rev-vdW-DF2 run on Ti(CH3)Cp2 adsorbed on Si/Ti-terminated C54-TiSi2(131) (axes a < b < c) (remark: an adsorbate's ring lies on the surface, and has nearly left its metal) finished: adsorbate Ti–H bond length = 2.07 angstrom